Calculated properties

CsAlF$_{4}$ [I4/mcm, tetragonal] | r2SCAN shifted to the HSE06 gap | direct absorption onset at α = 1 μm⁻¹ 9.62 eV | calculated onset–gap separation (E$_{onset}$ − E$_{gap}$) 0.25 eV | direct absorption onset at α = 10 μm⁻¹ 10.68 eV | optical absorption coefficient for vertical transitions at a wavelength of 589 nm 0.00 per μm | ideal solar cell efficiency for a 0.5 μm thick absorber with direct absorption only 0.0 %